| Crystal | Space group | System | Functional | Remark | Result |
|---|---|---|---|---|---|
| ZnO | - | $\mathrm{S_{O}}$-$\mathrm{V_{Zn}}$, charge 0, Cs symmetry, local vibrational mode: the 3rd highest of 4 found about its light atoms, in a phonon gap | r²SCAN | - | modal KE fraction (O neighbour, 1.75 Å from defect S) 0.56; proportion of the vibrational mode's kinetic energy localised on the sulfur of the defect 0.31; mode KE fraction on one Zn (2.35 Å from defect S) 0.02; angle of the mode eigenvector to the crystallographic c axis at the defect's sulfur atom 89 ° |
| GaAs | - | $\mathrm{N_{As}}$-$\mathrm{V_{As}}$, charge +1, C1 symmetry, local vibrational mode: the highest of 3, mainly a stretch of Ga-N | r²SCAN | the cell may be too small | proportion of the vibrational mode's kinetic energy localised on the nitrogen of the defect 0.92; mode KE fraction on one Ga (1.98 Å from defect N) 0.07; angle of the mode eigenvector to a ⟨111⟩ axis at the defect's nitrogen atom 18 ° |
| AlN | - | $\mathrm{B_{Al}}$-$\mathrm{Sc_{Al}}$, charge +1, Cs symmetry, local vibrational mode: the highest of 2, mainly a stretch of N-B | r²SCAN | - | proportion of the vibrational mode's kinetic energy localised on the boron of the defect 0.62; modal KE fraction (N neighbour, 1.48 Å from defect B) 0.27; kinetic energy distribution (KED) fraction for the more strongly contributing of 2 N atoms located 1.53 Å from the defect B 0.02; fraction of the mode's kinetic energy on an N atom 1.53 Å from the defect's B (smaller fraction of 2 such atoms) 0.02; angle of the mode eigenvector to the crystallographic c axis at the defect's boron atom 14 ° |
| beta-Si$_3$N$_4$ | - | $\mathrm{Ge_{Si}}$-$\mathrm{Mg_{Si}}$, charge -1, Cs symmetry, local vibrational mode: the 2nd highest of 2, mostly of atoms other than the defect's Mg | r²SCAN | - | modal KE fraction (N neighbour, 1.92 Å from defect Mg) 0.41; modal KE fraction (N neighbour, 1.91 Å from defect Mg) 0.32; modal KE fraction (N neighbour, 1.93 Å from defect Mg) 0.03 |
| wurtzite GaN | P63mc | As on N's site next to B on Ga's site, charge +2, C1 symmetry, local vibrational mode: the 2nd highest of 8 | r²SCAN | - | proportion of the vibrational mode's kinetic energy localised on the boron of the defect 0.68; modal KE fraction (N neighbour, 1.55 Å from defect B) 0.15; modal KE fraction (N neighbour, 1.54 Å from defect B) 0.07; modal KE fraction (N neighbour, 1.53 Å from defect B) 0.04; angle of the mode eigenvector to the crystallographic c axis at the defect's boron atom 52 ° |
| diamond-cubic Ge | Fd-3m | C on Ge's site next to N on Ge's site, at the measured lattice, charge -1, C3v symmetry, local vibrational mode: the 2nd highest of 3, 2-fold degenerate | r²SCAN | the cell may be too small | proportion of the vibrational mode's kinetic energy localised on the nitrogen of the defect 0.92; kinetic energy fraction of the mode localised on the largest contributor of the 3 Ge neighbours at 1.95 Å from the defect N 0.03; mode KE fraction on one Ge at 1.95 Å from defect N (2nd highest of 3 values) 0.03; 3rd largest fractional contribution to the mode kinetic energy among the 3 Ge neighbors 1.95 Å away from the N of the defect 0.03 |
| 2H-MoS$_2$ | - | $\mathrm{O_{S}}$-$\mathrm{Se_{S}}$, 2H polytype, at the measured lattice, charge 0, C1 symmetry, local vibrational mode: the 3rd highest of 4 | r²SCAN | may lie within the host's longitudinal optical band | proportion of the vibrational mode's kinetic energy localised on the oxygen of the defect 0.86; mode KE fraction on one Mo (2.07 Å from defect O) 0.05; kinetic energy fraction of the mode localized on the larger contributor of the 2 Mo neighbors at 2.06 Å from the defect O 0.03; lesser of the fractional contributions to the mode kinetic energy from the 2 Mo neighbours 2.06 Å away from the O of the defect 0.03; angle of the mode eigenvector to the crystallographic c axis at the defect's oxygen atom 88 ° |
| 2H-WSe2 | P63/mmc | N on Se's site next to Nb on W's site, 2H polytype, at the measured lattice, charge -1, Cs symmetry, local vibrational mode: the highest of 3 | r²SCAN | - | proportion of the vibrational mode's kinetic energy localised on the nitrogen of the defect 0.95; mode KE fraction on one W (1.99 Å from defect N) 0.02; angle of the mode eigenvector to the crystallographic c axis at the defect's nitrogen atom 31 ° |
| zinc-blende InP | F-43m | O on P's site next to Si on In's site, charge +2, Cs symmetry, local vibrational mode: the 7th highest of 7 found about its light atoms, in a phonon gap | r²SCAN | the defect has a further local mode, which wasn't calculated | mode KE fraction on one P (2.40 Å from defect Si) 0.33; proportion of the vibrational mode's kinetic energy localised on the silicon of the defect 0.25; proportion of the vibrational mode's kinetic energy localised on the oxygen of the defect 0.14; modal KE fraction (In neighbour, 2.27 Å from defect O) 0.06; mode KE fraction on one P (2.32 Å from defect Si) 0.02; angle of the mode eigenvector to a ⟨110⟩ axis at the defect's silicon atom 13 ° |
| zinc-blende SiC | - | $\mathrm{B_{Si}}$-$\mathrm{B_{Si}}$, 3C polytype, charge 0, Cs symmetry, local vibrational mode: the 4th highest of 4, mostly of atoms other than the defect's B and B, in a phonon gap | r²SCAN | - | kinetic energy fraction of the mode localised on the largest contributor of the 3 C neighbours at 1.64 Å from the defect B 0.41; mode KE fraction on one C at 1.64 Å from defect B (2nd highest of 3 values) 0.21; fractional contribution to the mode's kinetic energy from the defect boron atom whose nearest carbon neighbour is further away 0.07; 3rd largest fractional contribution to the mode kinetic energy among the 3 C neighbors 1.64 Å away from the B of the defect 0.05 |
| bixbyite In$_2$O$_3$ | - | $\mathrm{Mo_{In}}$-$\mathrm{O_{i}}$, charge 0, C1 symmetry, local vibrational mode: the 5th highest of 6, mostly of atoms other than the defect's O, in a phonon gap | r²SCAN | - | fractional contribution to the kinetic energy of the mode from one oxygen atom located 2.65 Å from the defect oxygen 0.14; mode KE fraction on one Mo (1.82 Å from defect O) 0.06; fractional contribution to the kinetic energy of the mode from one oxygen atom located 2.31 Å from the defect oxygen 0.04 |
| diamond cubic Si | Fd-3m | B on Si's site next to interstitial Co, charge 0, C3v symmetry, local vibrational mode: the highest of 2, mainly a stretch of Si-B | r²SCAN | - | proportion of the vibrational mode's kinetic energy localised on the boron of the defect 0.87; mode KE fraction on one Si (2.09 Å from defect B) 0.09; angle of the mode eigenvector to a ⟨111⟩ axis at the defect's boron atom 0 ° |
| cubic BAs | F-43m | C on As's site next to C on As's site, charge 0, Cs symmetry, local vibrational mode: the 5th highest of 12 found about its light atoms, mainly a stretch of B-C, in a phonon gap | r²SCAN | the structure may be metastable in r2SCAN; further local modes may be missing | mode KE fraction on one B (1.81 Å from defect C) 0.71; mode kinetic energy fraction on the defect C with the shorter nearest-neighbor C–B distance 0.14; kinetic energy fraction of the mode localized on the larger contributor of the 2 B neighbors at 1.73 Å from the defect C 0.03; lesser of the fractional contributions to the mode kinetic energy from the 2 B neighbours 1.73 Å away from the C of the defect 0.03 |
| ZrSiO$_4$ | I4$_1$/amd, No. 141 | $\mathrm{Al_{Si}}$-$\mathrm{N_{O}}$, charge +3, C1 symmetry, local vibrational mode: the only one, mainly a stretch of O-N | r²SCAN | - | proportion of the vibrational mode's kinetic energy localised on the nitrogen of the defect 0.54; modal KE fraction (O neighbour, 1.16 Å from defect N) 0.46; angle of the mode eigenvector to the crystallographic c axis at the defect's nitrogen atom 36 ° |